Simulation summary

crystal	space group	method	formation energy per atom [eV atom⁻¹]
PbCsBr3	No. 140	LDA	-1.68
InTa3C	No. 63	PET-OMAD-S (machine-learned potential)	-0.32